DFT results

bare Mo(110), surface Mo atom (bonded to H and 10 Mo, and to C of the adsorbate; level with the adsorbate-free surface's top heavy atom) beside intact adsorbed C2H4, coverage 0.89 per nm² by RPBE ΔSCF on r²SCAN+rVV10 geometries (remark: at best metastable, as a reacted form is lower) → binding energy Eb of the molybdenum 3d5/2 level with respect to the Fermi energy after calibration to one experimental line 227.71 eV, Mo 3d5/2 chemical shift referenced to the substrate's own Mo 3d5/2 line -0.19 eV